Task: estimate the LAK on r2SCAN geometries result for an O atom (of a hydroxyl; neighbours Zn at 2.07 Å (which has 5 O), Zn at 2.24 Å (4 O), In at 2.27 Å (6 O); H at 0.982 Å; 0.98 Å from the defect) at interstitial H (charge -1; as a hydroxyl; nearest metals Zn at 2.3 Å, Zn at 2.4 Å, Ga at 2.5 Å, Ga at 2.6 Å and In at 2.6 Å) in a-InGaZnO (In:Ga:Zn = 3:1:1) (remark: such values missed their lab check; a learned potential made the glass; it may ionize in a larger cell; metals trap two of the electrons, and in HSE06 such forms are almost never as stable as charge +1).
Answer: quadrupole coupling C_Q of ¹⁷O -5.16 MHz and field-gradient asymmetry η 0.75

Q: What does HSE06 on r2SCAN geometries give for an O atom (bonded to 3 In and 1 Zn; 3.85 Å from the defect) at interstitial H (charge -1; as a hydroxyl; nearest metals Ga at 2.3 Å, Zn at 2.6 Å, Ga at 2.7 Å, Ga at 3.0 Å and In at 3.6 Å) in low-density a-InGaZnO4 (ρ = 5.24 g/cm³) (remark: such values missed their lab check; a learned potential made the glass; metals trap two of the electrons, and in HSE06 such forms are almost never as stable as charge +1)?
A: The quadrupole coupling C_Q of ¹⁷O is 4.25 MHz.